## Cu$_3$AsS$_4$ in Pc
OFR2 results
remark: doubtful: it includes the strain energy of another functional's geometry
energy relative to the I$\bar{4}$2m ordering: 42.66 meV per atom

## MgGa$_2$SiAs$_4$ in Aem2
PET-OMAD-S (machine-learned potential) results
energy relative to the I$\bar{4}$2m ordering: 22.52 meV per atom

## MgAg2GeSe4 in Aem2
vdW-DF results
remark: doubtful: it includes the strain energy of another functional's geometry
energy relative to the I$\bar{4}$2m ordering: 51.21 meV per atom

## AgNaIn2Te4 in Amm2
PET-OMAD-S (machine-learned potential) results
energy relative to the I$\bar{4}$2m ordering: 5.304 meV per atom

## NaHg$_2$GaS$_4$ (sodium mercury gallium sulfide) in Ama2
r2SCAN meta-GGA results
remark: doubtful: it includes the strain energy of another functional's geometry
energy relative to the I$\bar{4}$2m ordering: 37.03 meV per atom

## LiZn$_2$ScO$_4$ (lithium zinc scandium oxide) in Aem2
HSE06 hybrid DFT results
energy relative to the I$\bar{4}$2m ordering: 13.64 meV per atom

## ordered Mg$_{0.25}$Hg$_{0.75}$Se in Amm2
DFT (PBEsol) results
energy relative to the I$\bar{4}$2m ordering: -1.753 meV per atom

## ordered Cd$_{0.75}$Hg$_{0.25}$Te in Amm2
PBE0-1/3 results
remark: doubtful: it includes the strain energy of another functional's geometry
energy relative to the I$\bar{4}$2m ordering: -0.136 meV per atom

## Cu$_2$ZnGeSe$_4$ in Aem2
r2SCAN meta-GGA results
energy relative to the I$\bar{4}$2m ordering: 0.901 meV per atom

## Mg4SSe2Te in Aem2
WC results
remark: doubtful: it includes the strain energy of another functional's geometry
energy relative to the I$\bar{4}$2m ordering: 5.646 meV per atom

## ordered Cd$_{0.25}$Hg$_{0.75}$S in Amm2
revPBE0 results
remark: doubtful: it includes the strain energy of another functional's geometry
energy relative to the I$\bar{4}$2m ordering: -0.129 meV per atom

## Mg2AuInS4 in Pmm2
PET-OMAD-S (machine-learned potential) results
energy relative to the I$\bar{4}$2m ordering: 39.00 meV per atom

## In$_4$PAsSb$_2$ in Ama2
r²SCANh results
remark: doubtful: it includes the strain energy of another functional's geometry
energy relative to the I$\bar{4}$2m ordering: -0.649 meV per atom

## MgAgZn$_2$Se$_4$ (magnesium silver zinc selenide) in P1
DFT-LDA results
remark: doubtful: it includes the strain energy of another functional's geometry
energy relative to the I$\bar{4}$2m ordering: -7.949 meV per atom

## Cu2CrSe4 in C2
DFT-LDA results
remark: doubtful: it includes the strain energy of another functional's geometry
energy relative to the I$\bar{4}$2m ordering: 48.84 meV per atom

## Cu$_2$ZnSiTe$_4$ in Ama2
LAK results
remark: doubtful: it includes the strain energy of another functional's geometry
energy relative to the I$\bar{4}$2m ordering: 3.319 meV per atom